formula & theory & result \\
\hline
LiCl(100) on B$_6$P(10-11) & r²SCAN+rVV10 & shortest distance across 1.90 Å; interface dipole -3.27 eV \\
I4/mmm XeF2(101) on R-3m Ba3Nb2O8(01-12) & r²SCAN+rVV10 with HSE06 band edges & valence offset (film less substrate) -1.52 eV; conduction offset (film less substrate) -3.83 eV \\
InGaP (81.25% In)–InGaAs (56.25% In) heterointerface, pseudomorphic on In$_{0.5625}$Ga$_{0.4375}$As(001) & HSE06 with spin–orbit coupling & electron barrier from the first layer into the second -0.387 eV; hole barrier from the first layer into the second -0.362 eV; calculated first layer's gap 1.35 eV; calculated second layer's gap 0.596 eV \\
AlP(111)A with a Na$_2$O(111) overlayer & r²SCAN+rVV10 with HSE06 band edges & valence offset (film less substrate) -2.84 eV; conduction offset (film less substrate) -1.51 eV \\
Pm-3m VRh3(111) on P63/mmc Mg(0001) & r²SCAN+rVV10 & work of separation 3.23 J/m²; shortest distance across 2.53 Å; contact potential 1.17 eV \\
P63mc CdS(11-20) on C2/c BiVO4(11-1) & r²SCAN+rVV10 & work of separation 0.505 J/m²; shortest distance across 2.28 Å; interface dipole 0.710 eV \\
Sr$_3$Sn$_2$O$_7$(100) with an OsP$_2$(101) overlayer, fit 2 & r²SCAN+rVV10 with HSE06 band edges & valence offset (film less substrate) 3.84 eV; conduction offset (film less substrate) 1.09 eV \\
Nb$_3$Au(110) on TaB$_2$(10-11) & r²SCAN+rVV10 & work of separation 4.11 J/m²; shortest distance across 2.29 Å; contact potential -0.449 eV \\